Calculated properties

hybrid DFT (HSE06) gives a Ga_Ge center in tetragonal GeO2 (charge 0, spin 1/2, about Cs symmetry, nucleus: O with 3 Ge at 1.86 to 1.92 Å, 2.66 Å from the atom with the most spin, mean of 2 alike) an isotropic hyperfine parameter a for ¹⁷O of -1.54 MHz, a ¹⁷O anisotropic hfi parameter (A∥ − a)/2 of -3.95 MHz, a ¹⁷O nuclear quadrupole coupling e²Qq/h of 7.58 MHz, an electric field gradient asymmetry parameter of 0.10, a site spin magnetisation (Voronoi-cell integration) of 0.018 electrons and a PAW-sphere p spin population of the atom of 0.017 electrons. PW6B95-D3(BJ)//ωB97X-D3(BJ) gives Mo(N(CH3)2)4 + Si2H6 → MoH(N(CH3)2)3 + CH3N(CH3)SiH2SiH3 (gas phase) (remark: not checked against measurements; the saddle lies below the separated products) an activation enthalpy at 298 K relative to the separated reactants on the singlet surface of 14.9 kJ/mol. DFT (r2SCAN) predicts that N diffusion along the coincidence interface of Ru(0001) with N-terminated wurtzite AlN(000-1) (4:3 heterointerface supercell, azimuthal angle 30°, misfit strain of 0.5% and 0.5% accommodated in AlN) (remark: this method missed its lab check; an idealized interface) has an energy of substitutional N relative to the lowest-energy N configuration there of 0.00 eV and an interstitial nitrogen energy relative to the most stable nitrogen state there of 0.04 eV. HSE06 ΔSCF predicts that an O atom (bonded to 1 B at 1.35 Å and 1 Si at 1.67 Å with an angle of 136°; bonded to the added B; 0.3 Å into the Si from the Si/SiO2 interface at the channel's lower face) at a Si dangling bond (backed by two Si and one O) with B in place of the Si (charge 0; 1.0 Å into the Si from the Si/SiO2 interface at the channel's lower face) in a stack of La-doped HfO2/SiO2 on Si(001) (remark: atoms' shifts narrowly missed their lab check; one small model of the interface; includes this model's interface dipole) has a ΔEB(O 1s) relative to the average inside the defect-free amorphous SiO2 on the upper channel surface of -0.79 eV. HSE06 ΔSCF on r2SCAN geometries gives the C_O-Ta_Zr associate in monoclinic ZrO2 (charge -1, on the O site with 4 Zr at 2.15 to 2.27 Å, atom: C with 1 Ta at 1.98 Å and 3 Zr at 2.18 to 2.24 Å, part of the defect) (remark: such values missed their lab check) a C 1s core-level binding energy shift relative to interstitial C in charge state +4 of -11.88 eV. r2SCAN+rVV10 gives an F atom (bonded to Al of the surface; one of 2 alike) of reacted F2 (split into 2 × F (on Al)) on bare Al(111) (coverage 0.91 per nm²) (remark: other products may be lower) a F–Al bond length to the surface of 1.68 Å and a vertical position with respect to the top non-H surface atom prior to adsorption of 2.1 Å. hybrid DFT (HSE06) gives the Hf_Al-N_i associate in wurtzite AlN (space group P6_3mc) (charge +1, spin 1/2, about C1 symmetry, nucleus: Al with 4 N at 1.85 to 1.87 Å, 2.75 Å from the atom with the most spin) a ²⁷Al quadrupolar coupling constant of 8.30 MHz, an electric field gradient asymmetry parameter of 0.51, a site spin magnetisation (Voronoi-cell integration) of 0.026 electrons, a s-orbital spin population in the atom's PAW sphere of 0.007 electrons, a PAW-sphere p spin population of the atom of 0.015 electrons and a d-orbital spin population in the atom's PAW sphere of 0.007 electrons. rev-vdW-DF2 with spin-orbit coupling gives the PtSSe-on-PtSe2 bilayer, AbC BcA stacked, with the PtSSe layer ordered S-Pt-Se upward (stacking sequence read from the bottom up, capital letters denote anions, lattice-matched by strain) (remark: not checked against measurements) a VB maximum position w.r.t. the vacuum above the slab (at 0.24 of the Γ→K segment) of -5.018 eV, a proportion of the valence-band-edge state localised in layer 1 from the bottom of 75 %, a proportion of the valence-band-edge state localised in layer 2 from the bottom of 25 %, an E_CBM − E_vac(top) at 0.50 of the way from Γ to M of -4.460 eV, a contribution of layer 1 from the bottom to the conduction band minimum of 23 % and a contribution of layer 2 from the bottom to the conduction band minimum of 77 %. DFT (PBEsol) predicts that HfB2 (space group P6/mmm) (AlB2-type phase, under pure shear stress on (10-10) along [-12-10]) (remark: the same calculation in r2SCAN missed its lab check) has an ideal shear strength (first maximum of the true stress) of 45.2 GPa. DFT (r2SCAN) gives an O atom (bonded to 3 In; 3.14 Å from the defect) at an O vacancy (charge 0; the missing O was bonded to 2 In and 1 Ga; nearest metals In at 1.9 Å, In at 2.1 Å, Ga at 2.2 Å, In at 3.6 Å and In at 3.6 Å) in amorphous In-Ga oxide (In:Ga = 2:1) (remark: such values missed their lab check; a learned potential made the glass; it may ionize in a larger cell) a ¹⁷O quadrupolar coupling constant C_Q of 6.00 MHz and a quadrupolar asymmetry parameter ηQ of 0.52. DFT (PBEsol) predicts that the band of the antisymmetric deformation of CH3 bonded to In and Mo (the higher in wavenumber of 2 such; one mode per cell) at the reacting site after the step InMe3 → InMe2* + Me* on uncovered (110) face of molybdenum (supercell cross-section 1.1 nm²) (remark: not checked against measurements; the product may have lower forms) has an infrared intensity per cell for polarization perpendicular to the surface of 5.4 km/mol. binary-encounter-Bethe (BEB) theory on G0W0 levels//ωB97X-D3(BJ) gives gaseous BrCN (name: cyanogen bromide) (remark: not checked against measurements) an electron kinetic energy at the ionisation cross-section peak (E_peak) of 76 eV. RPBE//rev-vdW-DF2 gives Si(CH3)3 on the Al/Cu-terminated η2-CuAl(001) surface, with a the longest and b the shortest cell axis (remark: the same calculation in rev-vdW-DF2 missed its lab check) a formation energy taking CH4(g), SiH4(g) and H2(g) as reference states of 1.09 eV. optB88-vdW//rev-vdW-DF2 predicts that the reaction WH2Cp2(g) + 26 O3(g) → W(s) + 10 CO2(g) + 26 O2(g) + 6 H2O(g) (remark: this method missed its lab check, putting depositions too far uphill) has a reaction energy from total electronic energies of -90.90 eV, a reaction Gibbs energy at 200 °C with all gaseous species at partial pressures of 1 bar of -100.69 eV, a reaction Gibbs energy at 300 °C with all gaseous species at partial pressures of 1 bar of -102.87 eV and a reaction Gibbs energy at 400 °C with all gaseous species at partial pressures of 1 bar of -104.99 eV. r2SCAN+rVV10 predicts that a loss peak (mostly the symmetric N-H stretch of hydrogen-bonded NH2 bonded to Si) in the infrared difference spectrum (after less before, reacting groups only, field normal to the surface, 20 cm-1 line width) of the step N-H* + HfCl4 → N-HfCl3* + HCl on β-Si3N4(10-10) with 4.5 NH2 and 4.5 NH per nm² (1.3 nm² cell) (remark: such values missed their lab check in r2SCAN+rVV10; the product may have lower forms) has a vibrational frequency in the harmonic approximation of 3419 1/cm. DFT (PBEsol) predicts that Be (space group P6_3/mmc) (pure shear stress on the (10-10) plane in the [-12-10] direction) (remark: not checked against measurements) has an engineering shear strain γm corresponding to the stress maximum of 15.3 %. r2SCAN+rVV10 predicts that cubic rocksalt (B1) Zn0.67Mg0.33O with 4.17% calcium substitution on the cation sublattice (0 GPa, Zn30Mg16Ca2O48 quasirandom supercell, single configuration) (remark: this method missed its lab check) has an energy above the wurtzite phase of -0.2 meV per formula unit. HSE06 (partly with r2SCAN force constants) + T-matrix and Boltzmann transport gives a La_B center in zinc blende BP (space group F-43m) (1×10²⁰ defects per cm³ in the +1 charge state, 1 unpaired spin each, La displaced from the lattice site, without phonon-carrier scattering) (remark: the same calculation in r2SCAN missed its lab check on dopants that give free carriers; leaves out scattering by the defect's spin or reorientation; rough, as its electronic state depends on the k-points) a 200 K lattice thermal conductivity of 117 W/m·K, a 400 K lattice thermal conductivity of 80.2 W/m·K and a 600 K lattice thermal conductivity of 65.7 W/m·K. DFT (r2SCAN) predicts that He interstitial migration in HfN (space group Fm-3m) (highest-energy TS for 3D migration, He coordination: 2 Hf + 2 N) has a net Bader charge of helium of -0.11 e and a V_Bader(He) of 3.4 Å3. r2SCAN+rVV10 gives a shorted capacitor of polar (Pca21) HfO2 (001) between Ti-ended TiN(111) electrodes (8 cation planes thick, rock-salt TiN strained to fit the film, abrupt single-domain model, polarization counted from cubic fluorite, with 1/2 F added for each outermost cation at its top interface, polarized away from the top interface, planes counted from the interface that the polarization points away from) (remark: not checked against measurements) a LDOS at EF (cation plane 1) of 0.088 per eV per cation, a LDOS at EF (cation plane 2) of 0.0077 per eV per cation, a LDOS at EF (cation plane 3) of 0.00032 per eV per cation, a LDOS at EF (cation plane 4) of 4e-05 per eV per cation, a LDOS at EF (cation plane 5) of 0.00010 per eV per cation and a LDOS at EF (cation plane 6) of 0.0013 per eV per cation. ωB97M-V//ωB97X-D3(BJ) predicts that a ligand-exchange intermediate for WH3F3(g) + AlH3(g) → WH4F2(g) + AlH2F(g) (singlet spin state, old bonds retained alongside the new) (remark: not checked against measurements) has an enthalpy minus the summed enthalpies of the isolated reactants, all at 298 K of -172.6 kJ/mol. DFT (r2SCAN) gives a Zn atom (neighbours O at 1.92, 2.00, 2.05 and 2.07 Å; nearest metal Ga at 2.95 Å; 2.9 Å from the defect) at interstitial H (charge +1; as a hydroxyl; nearest metals Zn at 2.5 Å, Ga at 2.6 Å, In at 2.6 Å, Ga at 2.8 Å and Ga at 2.8 Å) in amorphous InGaZnO_x (In/Ga/Zn molar ratio 1/4/1) (remark: such values missed their lab check; a learned potential made the glass; includes a lasting rearrangement of the glass; the sign means little, as η is near 1) a ⁶⁷Zn quadrupolar coupling constant C_Q of -24.1 MHz and a quadrupolar asymmetry parameter ηQ of 0.90. hybrid DFT (HSE06) predicts that a Mo_Al center in alpha-Al2O3 (space group R-3c) (spin magnetic moments of 0 and 1 μB in charge states +3 and +2, respectively) (remark: such values missed their lab check) has a structural relaxation energy of the q = +3 state from the atomic positions of the q = +2 state of 1.18 eV, a Huang–Rhys factor S for relaxation in charge state +3 from the geometry of charge state +2 of 15, an effective phonon energy ħΩ in charge state +3, along the +3/+2 configuration coordinate of 68 meV, a structural relaxation energy of the q = +2 state from the atomic positions of the q = +3 state of 1.22 eV, a Huang–Rhys factor S for relaxation in charge state +2 from the geometry of charge state +3 of 16 and an effective phonon energy ħΩ in charge state +2, along the +3/+2 configuration coordinate of 68 meV. DFT (r2SCAN) gives interstitial Ar in TiSi2 (space group Cmcm) (another low site, Ar takes a site of Si and pushes that atom out, Ar next to 2 Ti and 7 Si, host Si displaced off the lattice sites, 0.69 Å from the nearest ideal Si site) a d_min(Ar-Ti) of 2.30 Å and a d_min(Ar-Si) of 2.51 Å. rev-vdW-DF2 predicts that an adatom of Al on the S face on free-standing monolayer WSSe (Janus 2H) has a lowest-energy charge state for a mid-gap Fermi level of 1 e. ωB97M-V/C-PCM//B3LYP-D4 predicts that the Ge–H bond of GeH(SiH3)2–H, a SiGe cluster model, cleaved by HF2⁻ with NH4⁺ in water (3 additional explicit water molecules, 1 M preassociated etchant, direct pathway without adduct formation) (remark: this method missed its lab check; ωB97M-V's barriers for Ge and SiGe are far above those from measured etch rates) has a Gibbs energy of activation at 25 °C taken as the largest increase from the reactants or any preceding minimum of 139.8 kJ/mol and a per-bond log10 TST rate (rate in s⁻¹) for 1 M preassociated etchant at T = 25 °C of -11.7. RPBE//rev-vdW-DF2 gives the bond scission of adsorbed CH2C(CH2)NCHCHN that gives CH2C(CH2)N* and CHCHN* on the Al-terminated (100) surface of NiAl (remark: not checked against measurements) a reaction energy for separately adsorbed reactants and products of -1.61 eV. DFT (r2SCAN) predicts that MgZnO2 (Pmc2₁) with 3.12% Cl substitution for O (1.3×10²¹ cm⁻³) (ordered alloy, periodic array of neutral dopants, site beside 2 Mg and 2 Zn, at the undoped r2SCAN lattice, site symmetry m, no spin-orbit coupling) (remark: not checked against measurements; another form is close in energy, and other methods may prefer it) has a v_doped/v_undoped (band velocity at the Fermi surface, supercell folding corrected) of 0.99, a band-unfolding weight on the Fermi surface of 98 %, a fraction of the band's weight on chlorine at the Fermi surface of 1.7 % and a percentage contribution of the replaced atom to the undoped band at the Fermi level of 2.1 %. HSE06 on r2SCAN+rVV10 geometries predicts that polar orthorhombic (Pca21) HfO2 with Al on 12.5% of the cation sites and compensating vacancies on 3.12% of the O sites ((001) film at -2% biaxial strain, one quasi-random Hf28Al4O62 cell, uniform polarization reversal with oxygen crossing the cation planes, through Pbcm) (remark: not checked against measurements; a more distorted form of the stress-free polar phase is lower) has a switching barrier Eb of 188.1 meV per formula unit. DFT (r2SCAN) gives Hf solute at the fcc Rh Σ5 (001) twist grain boundary (1 solute atom per 0.72 nm²) (remark: only its sign was checked against measurements) a solute-induced change in the work of separation per solute atom in the Rice-Wang model, lowest-energy site on either fracture surface (negative = embrittling) of 0.06 eV and a Δ(2γ_int), solute at its most stable site on either fracture surface of 0.01 J m-2. hybrid DFT (HSE06) predicts that a Pd_Ga center in hexagonal GaN (charge +1, spin 1, about C3v symmetry, nucleus: Ga with 4 N at 1.93 to 1.94 Å, 3.24 Å from the atom with the most spin, mean of 6 alike) (remark: the isotropic part lacks core polarization) has a principal value of A(⁶⁹Ga) closest to zero of -12.7 MHz, an intermediate-magnitude principal value of the ⁶⁹Ga hyperfine tensor of -15.5 MHz and a gallium-69 hyperfine parameter along the principal axis of strongest coupling of -17.4 MHz. rev-vdW-DF2 predicts that the band of the O-H stretch of hydrogen-bonded OH bonded to Si (the lower in wavenumber of 2 such; one mode per cell) at the reacting site before the step O-H* + SiMe3(NC4H8) → O-SiMe2(NC4H8)* + CH4 on amorphous SiO2 with 4.1 OH per nm² (1.5 nm² cell) (remark: not checked against measurements; one small patch, and a learned potential made the glass) has an infrared intensity per cell for polarization perpendicular to the surface of 30 km/mol.